Simulation summary

We ran r2SCAN on a (110) slab of HfSnS4 (film thickness ~8 Å, {100}-oriented with respect to the parent cubic axes, Te in place of the outermost S) and found that its electron affinity is 5.27 eV. We ran PBE0@PBE on the (001) surface of SnZnSi2O6 (C2/c) (7.7 Å film) and found that its electron affinity is 2.60 eV. We ran LDA on the TiGeO4(001) surface (No. 88) (7.7 Å thick film) and found that its electron affinity is 4.88 eV. We ran PBEsol on the (11-20) surface of In4AlAs5 (R3m) (6.4 Å film) and found that its electron affinity is 4.65 eV. We ran PBE0@PBE on a sheet of WMoS4 (Pmma) (1 layer) and found that its electron affinity is 3.39 eV. When the (100) surface of AgO4I (I-42m) (10.4 Å film) is calculated with PBEsol, the electron affinity is 6.43 eV. When the ordered GaP0.5Sb0.5(11-20) surface (No. 156) (4.1 Å thick film) is calculated with PBE, the electron affinity is 3.61 eV. We ran r2SCAN on Te substituting for I (TeI) in a sheet of NbS2I2 (8.33% Te substitution) and found that its electron affinity is 4.99 eV. When a sheet of WS2 is calculated with HSEsol, the electron affinity is 3.61 eV. When the Sn2SiGe3(100) surface (No. 44) (d_slab = 8.3 Å, hydrogen termination) is calculated with PBEsol, the electron affinity is 3.96 eV. Experiment gives SnO2 (phase not stated) an electron affinity of 4.3 eV (conduction band minimum relative to vacuum). We ran HSE06 on the (001) surface of anatase-type SnO2 (I41/amd) (20.8 Å film) (remark: doubtful: the step to a band edge, which was taken from another method's bands, may not hold here) and found that its electron affinity is 6.22 eV. When a sheet of As4S3Se3 is calculated with HSE06 (remark: doubtful), the electron affinity is 4.12 eV. We ran r2SCAN+D4 on a sheet of In2SeS (P3m1) (4 layers) (remark: doubtful) and found that its electron affinity is 4.55 eV. When the Cd3ZnSe2Te2(11-20) surface (No. 156) (8.9 Å thick film) is calculated with PBE, the electron affinity is 4.02 eV. We ran PBEsol on a freestanding sheet of 1T-platinum diselenide (No. 164) (N = 2 layers) and found that its electron affinity is 4.65 eV. Measurements on GaAs (F-43m) find an electron affinity of 4.07 eV (300 K). When the wurtzite gallium(III) arsenide(10-10) surface (13.8 Å thick film) is calculated with HSE06@PBE, the electron affinity is 3.70 eV. We ran PBE on the B1 rubidium fluoride(001) surface (14.4 Å thick film) and found that its electron affinity is 0.82 eV. When the CdSnPBi(11-20) surface (No. 160) (8.9 Å thick film) is calculated with PBE, the electron affinity is 4.20 eV. When HfO2 (phase not stated) is measured, the electron affinity is 2.5 eV. When the hafnium dioxide(100) surface (No. 137) (5.3 Å thick film) is calculated with LDA, the electron affinity is 2.53 eV. When the MgHf2O5(001) surface (No. 63) (10.4 Å thick film) is calculated with r2SCAN, the electron affinity is 1.47 eV. We ran HSE06 on a sheet of rhombohedral SbI3 (R-3) (2 layers) and found that its electron affinity is 3.82 eV. When the InGaAl2P4(11-20) surface (No. 156) (9.8 Å thick film) is calculated with PBE, the electron affinity is 3.80 eV. When the InAl4P3As2(100) surface (No. 44) (6.0 Å thick film) is calculated with PBEsol, the electron affinity is 5.11 eV. When the hexagonal diamond silicon(10-10) surface (d_slab = 10.0 Å, hydrogen termination) is calculated with PBE, the electron affinity is 3.61 eV.